Computed values

[r2SCAN] LaAgSn (P-6m2): volume-normalized absorption cross section of a small nanosphere in water (400–700 nm) = 17 μm²/μm³, volume-normalized absorption cross section of a small nanosphere in water (700–1350 nm) = 5.5 μm²/μm³
[r2SCAN] YRhSb (Pnma): bulk modulus K = 120 GPa
[r2SCAN+rVV10] Fr2K5O2Br3 (I4/mmm): EFG tensor eigenvalue Vzz for Fr = -19.1 ×10²¹ V/m², francium electric field gradient (EFG) asymmetry parameter = 0.00, EFG tensor eigenvalue Vzz for O = -0.077 ×10²¹ V/m², oxygen electric field gradient (EFG) asymmetry parameter = 0.00, size of the O NMR quadrupolar coupling CQ = 0.047 MHz, frequency of the uppermost O NQR line = 0.014 MHz
[r2SCAN+rVV10] (C10H10N2)(C4O4) (P-1): energy above the hull (EAH) = 284 meV atom⁻¹, E_coh = 5.28 eV atom⁻¹, crystallographic density Dx = 1.64 g/cm^3
[r2SCAN+rVV10] NdTe3 (Cmcm): elastic constant C44 = 14.7 GPa, elastic constant C55 = 53.6 GPa, elastic constant C66 = 15.1 GPa
[r2SCAN+rVV10] BaPd2Bi2 (I4/mmm): Fermi-level density of states g(EF) in the presence of SOC = 0.41 per eV per atom
[r2SCAN] Ti3TaPd2 (P4/mmm): plasma energy ħω_p = 2.77 eV, √⟨v_F²⟩ = 2.22 ×10⁵ m/s, resistivity–mean free path product (ρλ) = 15.8 ×10⁻¹⁶ Ω m², minimum plasma frequency = 1.84 eV, highest plasma frequency ωp in any direction = 3.13 eV, ρ × λ (best axis) = 12.6 ×10⁻¹⁶ Ω m²
[r2SCAN] KCaReH9 (Pnma): first-neighbor distance r(Re–H) = 1.67 angstrom, first-neighbor distance r(Ca–H) = 2.37 angstrom, first-neighbor distance r(K–H) = 2.58 angstrom
[r2SCAN] Ni20AlB14 (Fm-3m): B–B nearest-neighbor distance = 1.81 angstrom, first-neighbor distance r(Ni–B) = 2.03 angstrom, first-neighbor distance r(Ni–Al) = 2.50 angstrom
[r2SCAN+rVV10] K8SrPo6 (I-42m): N(EF) = 0.32 per eV per atom
[r2SCAN] Mg6CdZnO8 (P4/mmm): effective mass of electrons in the (001) plane = 0.30 m0, me* along c = 0.31 m0
[r2SCAN] Nb3NiB7 (Cmcm): reflectance (λ = 450 nm) = 53 %, reflectance (λ = 550 nm) = 58 %, reflectance (λ = 633 nm) = 61 %, reflectance (λ = 650 nm) = 61 %